Calculated properties

- SrCe2O4 (Fd-3m), start: HSE06: G0W0 from HSE06 HSE06+G0W0 band gap 1.85 eV, minimum spin-conserving direct band gap (HSE06+G0W0) 1.85 eV, splitting between majority- and minority-spin conduction band edges in HSE06-based G0W0 0.04 eV, exchange splitting of the valence band maximum from G0W0 on top of HSE06 4.21 eV